Computed values

- (SOCl2)2(Cl2) (P-1): r2SCAN+D4 V/N 26.1 Å^3/atom
- SBr2·H2O (P2_1): r2SCAN+D4 V/N 19.8 Å^3/atom
- Cu2Mn3F10 (P-1): r2SCAN+U V/N 12.5 Å^3/atom
- ordered PtSe0.75S0.25 (P-42m): r2SCAN+rVV10 V/N 20.6 Å^3/atom